Calculated properties

crystal  space group  system  functional  V/N [Å^3/atom]
orthorhombic Pb₄GeSn₃  Cmm2, #35  +3.6% uniaxial strain parallel to [001]  DFT-LDA  35.8